* orthorhombic RuMoB4 (space group Pmma, No. 51): r²SCAN formation energy -0.4 eV/atom
* trigonal WSiP3 (space group P-3m1, No. 164): r2SCAN+D4 formation energy -0.3 eV/atom
* MnSi3P5 (space group P1): r²SCAN formation energy -0.2 eV/atom
* cubic InPd6Zr (space group Fm-3m, No. 225): r²SCAN formation energy -0.7 eV/atom
* cubic InPdMgSc (space group F-43m, No. 216): r²SCAN formation energy -0.6 eV/atom
* trigonal SbS (space group P-3m1, No. 164): rev-vdW-DF2 formation energy -0.2 eV/atom
* Bi2Ti2O7 (space group P41212): r2SCANh formation energy -2.4 eV/atom
* Li3Nb2Mo2Ru4GaGe3 (space group Cm): HSE06 formation energy -0.4 eV/atom